Calculated properties

Task: estimate the LAK on r²SCAN geometries result for a Zn atom (bonded to 5 O; 2.29 Å from the defect) at interstitial H (charge +1; as a hydroxyl; nearest metals Zn at 2.3 Å, Ga at 2.5 Å, Zn at 2.6 Å, Ga at 2.7 Å and Zn at 3.4 Å) in InGaZnO4 (amorphous) (remark: such values missed their lab check; a learned potential made the glass).
Answer: quadrupole coupling C_Q of ⁶⁷Zn 14.3 MHz